Q: What does rVV10+SOC give for GdHAt₂ (space group P6₃/mmc, no. 194)?
A: The largest spin moment on one atom is 6.729 μB and the largest orbital moment on one atom, in size is 0.088 μB.

Task: estimate the DFT-PBEsol result for LiZnAs (space group F-43m) (on the lattice of LiZnP).
Answer: shear modulus (Hill average) 53.41 GPa, Young's modulus (Hill average) 135.5 GPa, elastic constant C11 152.8 GPa, elastic constant C12 70.06 GPa and elastic constant C44 63.39 GPa

Task: estimate the rVV10 result for tin sesquisulfide (space group P3̄m1, no. 164) (fixed Sn₂Se₃ cell).
Answer: density of states within about 0.2 eV of the Fermi level 0.349 states/eV per atom

Task: estimate the r²SCAN-L result for AlHf₄ (space group I4/m, no. 87).
Answer: formation energy -0.1 eV/atom